1. Ba2BiSbO6 (C2/m), +3% uniaxial strain along [100], other dimensions held: r²SCAN static dielectric constant 40
2. LaLuO3 (Pnma), +2% biaxial strain in the (001) plane: GGA-PBEsol static dielectric constant 35; vs measured: unstrained LaLuO3 (perovskite, Pnma): static permittivity 22 (single crystal)
3. gahnite (zinc aluminate): GGA-PBEsol static dielectric constant 9; vs measured: static permittivity 8.5 (spinel, ceramic, at microwave frequency)
4. BeZn2S3 (P3m1): GGA-PBEsol static dielectric constant 9
5. cubic VCsN2 (Fd-3m): r²SCAN (remark: doubtful) static dielectric constant 55
6. orthorhombic Zn3BeSe2Te2 (Pmm2), 4.5 GPa: GGA-PBEsol static dielectric constant 10
7. monoclinic KHF (C2/m): GGA-PBEsol static dielectric constant 5
8. AgCd2GaSe3S (Cm): r²SCAN (remark: doubtful) static dielectric constant 10
9. ilmenite cadmium metastannate (R-3), +2.4% biaxial strain parallel to (10-10), zero out-of-plane strain: r²SCAN static dielectric constant 13
10. rhombohedral aluminum carbide (R-3m): GGA-PBEsol static dielectric constant 17
11. trigonal Zr2NaN3 (P-3m1): GGA-PBEsol static dielectric constant 35
12. KAsS2 (P-3m1): GGA-PBEsol static dielectric constant 165
13. orthorhombic AlK3P2 (Ibam), biaxially strained by +1.6% in the (001) plane: GGA-PBEsol (remark: doubtful) static dielectric constant 12
14. rhombohedral InRbO2 (R-3m): r²SCAN+D4 static dielectric constant 10
15. tetragonal Li2RbCsTe2 (P4mm): GGA-PBEsol static dielectric constant 9
16. Cs2TiCl4Br2 (C2/m), on the lattice of Cs2HfCl4Br2: r²SCAN static dielectric constant 8